DFT results

With HSE06, we obtain for cation–anion codoped Pca2₁ Hf0.5Zr0.5O2 (La on 3.12% of cation sites, H on 1.56% of anion sites) (stress-free, one quasi-random Zr16Hf15LaO63H cell, single domain, axis 1 the long one and 3 along the polarization as counted from fluorite) (remark: not checked against measurements) a piezoelectric coefficient d33 of -1.7 pm/V, a piezoelectric coefficient d31 of -4.4 pm/V, a piezoelectric coefficient d32 of -1.9 pm/V, a piezoelectric coefficient d15 of -4.0 pm/V, a piezoelectric coefficient d24 of 5.9 pm/V and an effective piezoelectric coefficient d33,f of a clamped film along c of -3.47 pm/V. With PBEsol, we obtain for polar orthorhombic (Pca2_1) ZrO2, Sr on 3.12% of cation sites, compensating O vacancies on 1.56% of O sites, uncompensated O vacancies on 1.56% of O sites (stress-free, one quasi-random Zr31SrO62 cell, single domain, axis 1 the long one and 3 along the polarization as counted from fluorite) (remark: not checked against measurements) a piezoelectric coefficient d33 of -3.2 pm/V, a piezoelectric coefficient d31 of -0.9 pm/V, a piezoelectric coefficient d32 of -3.5 pm/V, a piezoelectric coefficient d15 of -2.2 pm/V, a piezoelectric coefficient d24 of 9.7 pm/V and an effective piezoelectric coefficient d33,f of a clamped film along c of -4.67 pm/V. Calculations on lithium- and gallium-codoped wurtzite ZnO, with 16.7% and 16.7% of cation sites occupied, respectively (stress-free, one quasi-random Zn32Li8Ga8O48 cell, single domain) with PBEsol (remark: the same calculation in r2SCAN+rVV10 missed its lab check) yield a piezoelectric coefficient d33 of 12.7 pm/V, a piezoelectric coefficient d31 of -6.0 pm/V, a piezoelectric coefficient d15 of -12.9 pm/V and an effective piezoelectric coefficient d33,f of a clamped film along c of 7.04 pm/V. With HSE06, we obtain for wurtzite-type Zn0.67Mg0.33O containing In at 4.17% of cation sites and charge-balancing cation vacancies at 2.08% of cation sites (stress-free, one quasi-random Zn29Mg16In2O48 cell, single domain) (remark: the same calculation in r2SCAN+rVV10 missed its lab check; functionals disagree widely) a piezoelectric coefficient d33 of 38.9 pm/V and an effective piezoelectric coefficient d33,f of a clamped film along c of 20.07 pm/V.